C6ScZr5 in C2/m / r²SCAN / elastic constant (C44) 157 GPa / elastic constant (C55) 156 GPa / elastic constant (C66) 151 GPa / elastic constant (C15) -6.0 GPa / elastic constant (C25) 6.5 GPa / elastic constant (C35) 0.9 GPa
BiK2RbSe3 in P2_13 / r2SCAN+rVV10 / elastic constant (C11) 33.6 GPa / elastic constant (C12) 8.4 GPa / elastic constant (C44) 7.9 GPa